Simulation summary

Calculations on orthorhombic GeSiSn (Imm2, #44) with AM05 (remark: doubtful: the gap is so narrow that the bands may be crossed or inverted) yield a theoretical smallest valence-to-conduction band gap at the same k-point of 0.027 eV.